DFT results

Ti2S (P63/mmc)
functional: DFT-HSE06
lowest zone-center optical phonon frequency (negative if imaginary): 125.6 1/cm

BaB<sub>2</sub>GeO<sub>6</sub> (R-3)
functional: DFT-r2SCAN
lowest zone-center optical phonon frequency (negative if imaginary): 105.5 1/cm
direction-averaged optical dielectric constant: 3.097
direction-averaged n(0): 1.760
birefringence n<sub>∥</sub> − n<sub>⊥</sub> relative to the optic axis: -0.091